Simulation summary

At the PET-OMAD-S (machine-learned potential) level, trigonal MgCdZnSe3 (magnesium cadmium zinc selenide) (No. 156) shows a shear modulus (VRH average) of 16.83 GPa, a VRH Young's modulus of 45.59 GPa, an elastic stiffness c11 of 78.91 GPa, an elastic stiffness c12 of 40.86 GPa, an elastic stiffness c13 of 35.27 GPa and an elastic stiffness c33 of 88.72 GPa.
At the PBEsol level, PbSn4Se5 (C2/m) shows a shear modulus (VRH average) of 31.70 GPa, a VRH Young's modulus of 79.78 GPa, a Hill-averaged Poisson ratio of 0.258, a v_L (polycrystal) of 3.812 km s⁻¹, a v_t (polycrystal) of 2.176 km s⁻¹ and a Debye temperature derived from elastic moduli of 240.8 K.
According to MACE-MPA-0 (machine-learned potential), tetragonal ScMnFeB2 (scandium manganese iron boride) (No. 119) has a shear modulus (VRH average) of 90.53 GPa, a VRH Young's modulus of 229.4 GPa, an elastic stiffness c11 of 227.4 GPa, an elastic stiffness c12 of 147.7 GPa, an elastic stiffness c13 of 103.1 GPa and an elastic stiffness c33 of 318.4 GPa.
According to PET-OMAD-S (machine-learned potential), Ca3Ag2Ga (P4/mmm) has a shear modulus (VRH average) of 20.59 GPa, a VRH Young's modulus of 52.69 GPa, an elastic stiffness c11 of 55.96 GPa, an elastic stiffness c12 of 29.89 GPa, an elastic stiffness c13 of 32.09 GPa and an elastic stiffness c33 of 58.70 GPa.
According to PET-OMAD-S+D3(BJ) (machine-learned potential), BeZn2Se3 (P3m1) has a shear modulus (VRH average) of 32.40 GPa, a VRH Young's modulus of 84.44 GPa, a Hill-averaged Poisson ratio of 0.303, a v_L (polycrystal) of 4.678 km s⁻¹, a v_t (polycrystal) of 2.486 km s⁻¹ and a Debye temperature derived from elastic moduli of 305.3 K.
At the SevenNet-l3i5 (machine-learned potential) level, orthorhombic Zr3Mn3Ir3Si2Ge (No. 44) shows a shear modulus (VRH average) of 34.10 GPa, a VRH Young's modulus of 96.27 GPa, an ω_max(Γ) of the simulation cell of 281.9 cm⁻¹, a ZrMnIrGe–ZrMnIrSi mixing energy (F-43m endmembers as reference) of -0.666 meV atom⁻¹, a Hill-averaged Poisson ratio of 0.412 and a v_L (polycrystal) of 4.594 km s⁻¹.
According to PET-OMAD-S (machine-learned potential), tetragonal intermetallic Y3CuZn2 (No. 123) has a shear modulus (VRH average) of 31.11 GPa, a VRH Young's modulus of 80.20 GPa, an elastic stiffness c11 of 92.86 GPa, an elastic stiffness c12 of 48.25 GPa, an elastic stiffness c13 of 49.53 GPa and an elastic stiffness c33 of 90.02 GPa.
According to MACE-MPA-0 (machine-learned potential), rhombohedral intermetallic MnPt2Al4 (No. 166) has a shear modulus (VRH average) of 66.50 GPa, a VRH Young's modulus of 171.8 GPa, an elastic stiffness c11 of 235.8 GPa, an elastic stiffness c12 of 100.1 GPa, an elastic stiffness c13 of 77.50 GPa and an elastic stiffness c33 of 256.2 GPa.
At the MACE-MPA-0+D3(BJ) (machine-learned potential) level, PdSeI2 (P-1) shows a shear modulus (VRH average) of 8.41 GPa, a VRH Young's modulus of 22.35 GPa, a Hill-averaged Poisson ratio of 0.330, a v_L (polycrystal) of 2.310 km s⁻¹, a v_t (polycrystal) of 1.165 km s⁻¹ and a Debye temperature derived from elastic moduli of 126.0 K.
At the PET-MAD-S 1.6 (machine-learned potential) level, tetragonal intermetallic Sc3Ru2Ga (No. 123) shows a shear modulus (VRH average) of 60.23 GPa, a VRH Young's modulus of 153.5 GPa, an elastic stiffness c11 of 222.2 GPa, an elastic stiffness c12 of 54.46 GPa, an elastic stiffness c13 of 67.98 GPa and an elastic stiffness c33 of 193.5 GPa.
According to MACE-MPA-0 (machine-learned potential), monoclinic intermetallic Pd6ZnIn5 (No. 12) has a shear modulus (VRH average) of 22.81 GPa, a VRH Young's modulus of 63.97 GPa, a Hill-averaged Poisson ratio of 0.402, a v_L (polycrystal) of 3.699 km s⁻¹, a v_t (polycrystal) of 1.494 km s⁻¹ and a Debye temperature derived from elastic moduli of 194.7 K.
At the PET-OMat-S (machine-learned potential) level, orthorhombic Sc5Sb4Bi (No. 71) shows a shear modulus (VRH average) of 30.25 GPa, a VRH Young's modulus of 77.93 GPa and a Hill-averaged Poisson ratio of 0.288.
According to PET-OMat-S (machine-learned potential), Al2BPAs2 (P3m1) has a shear modulus (VRH average) of 44.29 GPa, a VRH Young's modulus of 112.4 GPa, an elastic stiffness c11 of 131.3 GPa, an elastic stiffness c12 of 48.54 GPa, an elastic stiffness c13 of 46.40 GPa and an elastic stiffness c33 of 194.7 GPa.
At the PET-OMat-S (machine-learned potential) level, tetragonal intermetallic CaYPt2 (No. 123) shows a shear modulus (VRH average) of 29.60 GPa, a VRH Young's modulus of 78.73 GPa, an elastic stiffness c11 of 114.8 GPa, an elastic stiffness c12 of 64.48 GPa, an elastic stiffness c13 of 57.10 GPa and an elastic stiffness c33 of 108.8 GPa.
At the PET-MAD-S 1.6 (machine-learned potential) level, Y2ScIrGa3Sn2 (Amm2) shows a shear modulus (VRH average) of 43.17 GPa, a VRH Young's modulus of 108.6 GPa, an ω_max(Γ) of the simulation cell of 224.2 cm⁻¹, a Hill-averaged Poisson ratio of 0.258, a v_L (polycrystal) of 4.185 km s⁻¹ and a v_t (polycrystal) of 2.391 km s⁻¹.
At the r²SCAN+rVV10 level, MoBrCl3 (C2/m) shows a shear modulus (VRH average) of 10.32 GPa, a VRH Young's modulus of 26.66 GPa, a MoBr4–MoCl4 mixing energy (C2/m endmembers as reference) of 0.298 meV atom⁻¹ and a Hill-averaged Poisson ratio of 0.292.
At the PBEsol level, ZnSnWO6 (P-31c) shows a shear modulus (VRH average) of 81.59 GPa, a VRH Young's modulus of 214.2 GPa, an elastic stiffness c11 of 305.0 GPa, an elastic stiffness c12 of 155.3 GPa, an elastic stiffness c13 of 137.9 GPa and an elastic stiffness c33 of 254.4 GPa.
At the PET-OMat-S (machine-learned potential) level, trigonal ordered Sc2Co3In0.5Ga0.5 (No. 164) shows a shear modulus (VRH average) of 32.39 GPa, a VRH Young's modulus of 88.98 GPa, an ω_max(Γ) of the simulation cell of 287.5 cm⁻¹, a Sc2Co3Ga–Sc2Co3In mixing energy (P63/mmc endmembers as reference) of 6.693 meV atom⁻¹, a Hill-averaged Poisson ratio of 0.373 and a v_L (polycrystal) of 4.912 km s⁻¹.
At the vdW-DF2 level, RbKNaCuF6 (F-43m) shows a shear modulus (VRH average) of 26.61 GPa, a VRH Young's modulus of 67.07 GPa, an ω_max(Γ) of the simulation cell of 458.2 cm⁻¹, a maximum site-projected spin moment of 1.056 μB, a Hill-averaged Poisson ratio of 0.260 and a v_L (polycrystal) of 4.801 km s⁻¹.
According to MACE-MPA-0 (machine-learned potential), Co5Ni4CuAg2 (Cm) has a shear modulus (VRH average) of 52.51 GPa, a VRH Young's modulus of 141.7 GPa, an ω_max(Γ) of the simulation cell of 266.7 cm⁻¹, a Hill-averaged Poisson ratio of 0.350, a v_L (polycrystal) of 4.989 km s⁻¹ and a v_t (polycrystal) of 2.399 km s⁻¹.
At the PET-OMat-S (machine-learned potential) level, trigonal intermetallic NiAgCu2Al6 (No. 156) shows a shear modulus (VRH average) of 51.82 GPa, a VRH Young's modulus of 133.5 GPa, an elastic stiffness c11 of 174.0 GPa, an elastic stiffness c12 of 81.52 GPa, an elastic stiffness c13 of 53.77 GPa and an elastic stiffness c33 of 221.3 GPa.
At the PET-OMat-S (machine-learned potential) level, Ti3Rh6Fe2Co (C2/m) shows a shear modulus (VRH average) of 84.95 GPa, a VRH Young's modulus of 214.9 GPa, an ω_max(Γ) of the simulation cell of 252.5 cm⁻¹, a TiRh2Co–TiRh2Fe mixing energy (P4/mmm endmembers as reference) of 1.984 meV atom⁻¹, a Hill-averaged Poisson ratio of 0.265 and a v_L (polycrystal) of 5.314 km s⁻¹.
At the rVV10 level, MgBrAt (C2/m) shows a shear modulus (VRH average) of 8.82 GPa, a VRH Young's modulus of 23.11 GPa and a Hill-averaged Poisson ratio of 0.310.
According to MACE-MPA-0 (machine-learned potential), Ba2SO5 (C2) (remark: doubtful: the cell is unstable against strain in DFT) has a shear modulus (VRH average) of 14.53 GPa, a VRH Young's modulus of 39.87 GPa, a Hill-averaged Poisson ratio of 0.372, a v_L (polycrystal) of 4.069 km s⁻¹, a v_t (polycrystal) of 1.837 km s⁻¹ and a Debye temperature derived from elastic moduli of 232.6 K.
At the SevenNet-0 (machine-learned potential) level, monoclinic Li2TaO3 (lithium tantalum oxide) (No. 12) shows a shear modulus (VRH average) of 44.46 GPa, a VRH Young's modulus of 115.3 GPa, a Hill-averaged Poisson ratio of 0.297, a v_L (polycrystal) of 4.741 km s⁻¹, a v_t (polycrystal) of 2.548 km s⁻¹ and a Debye temperature derived from elastic moduli of 395.6 K.
According to EAM (force field), monoclinic intermetallic Fe2CuCo2Pt4 (No. 12) has a shear modulus (VRH average) of 51.64 GPa, a VRH Young's modulus of 143.0 GPa, an ω_max(Γ) of the simulation cell of 246.8 cm⁻¹, a Fe3Co2Pt4–Cu3Co2Pt4 mixing energy (C2/m endmembers as reference) of 6.565 meV atom⁻¹, a Hill-averaged Poisson ratio of 0.384 and a v_L (polycrystal) of 4.176 km s⁻¹.
According to PET-OMAD-S (machine-learned potential), Cs2Pb2IBr5 (Cm) has a shear modulus (VRH average) of 6.84 GPa, a VRH Young's modulus of 18.00 GPa, an ω_max(Γ) of the simulation cell of 138.6 cm⁻¹, a CsPbI3–CsPbBr3 mixing energy (Cmcm endmembers as reference) of 1.684 meV atom⁻¹, a Hill-averaged Poisson ratio of 0.315 and a v_L (polycrystal) of 2.206 km s⁻¹.
According to PBEsol, tetragonal Ga2Al2B3As7 (No. 119) has a shear modulus (VRH average) of 58.39 GPa, a VRH Young's modulus of 144.4 GPa, an elastic stiffness c11 of 176.9 GPa and an elastic stiffness c12 of 29.07 GPa.
At the PET-OMAD-S (machine-learned potential) level, tetragonal intermetallic Nb6WRh (No. 139) shows a shear modulus (VRH average) of 53.17 GPa, a VRH Young's modulus of 145.1 GPa, an elastic stiffness c11 of 251.1 GPa, an elastic stiffness c12 of 155.5 GPa, an elastic stiffness c13 of 131.5 GPa and an elastic stiffness c33 of 267.5 GPa.
According to PET-MAD-S 1.6 (machine-learned potential), orthorhombic ordered Hg0.5Zn0.5Se (No. 31) has a shear modulus (VRH average) of 20.35 GPa, a VRH Young's modulus of 54.05 GPa, a Hill-averaged Poisson ratio of 0.328, a v_L (polycrystal) of 3.425 km s⁻¹, a v_t (polycrystal) of 1.732 km s⁻¹ and a Debye temperature derived from elastic moduli of 195.3 K.
According to MACE-MPA-0 (machine-learned potential), rhombohedral intermetallic Hf3Cu2Al7 (No. 166) has a shear modulus (VRH average) of 74.45 GPa, a VRH Young's modulus of 189.5 GPa, a Hill-averaged Poisson ratio of 0.272, a v_L (polycrystal) of 5.742 km s⁻¹, a v_t (polycrystal) of 3.212 km s⁻¹ and a Debye temperature derived from elastic moduli of 419.6 K.
According to EAM (force field), tetragonal intermetallic TaCo2Ni (No. 119) has a shear modulus (VRH average) of 75.81 GPa, a VRH Young's modulus of 203.8 GPa, an elastic stiffness c11 of 291.3 GPa, an elastic stiffness c12 of 216.4 GPa, an elastic stiffness c13 of 175.2 GPa and an elastic stiffness c33 of 261.0 GPa.